DFT results

DFT-PBE run on Ba3Mg2CdB3O9F3 (space group R3) finished: energy of formation = -2.79 eV/atom
DFT-PBE run on ordered MgHf₀.₅Zr₀.₅O₃ (space group P4/mmm) (remark: doubtful: it includes the strain energy of another functional's geometry) finished: energy of formation = -2.57 eV/atom